Computed values

- CoCrLa2O6 [R-3]: GGA-PBEsol (remark: doubtful) E_f -2.59 eV per atom
- Zn4Au4AgMgBa2 [C2/m]: GGA-PBEsol average DOS within approximately ±0.4 eV of the Fermi level 0.425 states/eV per atom, GH 24.22 GPa, Hill-averaged Young's modulus 64.70 GPa, Poisson's ratio from the Hill-averaged bulk and shear moduli 0.336, aggregate compressional wave velocity VP 3.238 km s⁻¹, S-wave velocity of the polycrystalline material 1.611 km s⁻¹
- TiNb2Ga [P4/mmm]: vdW-DF-cx average DOS within approximately ±0.2 eV of the Fermi level 0.982 states/eV per atom
- ReLi2Br6 [R-3]: GGA-PBEsol (remark: not the ground state) maximum site-projected spin moment 2.539 μ_B